{"formula": "gaseous SiCl3(OH)⁺", "case": "doublet, cation of: trichloro(hydroxy)silane", "xc": "ωB97X-D3(BJ)", "largest Cl–Si–O bond angle [deg]": 120}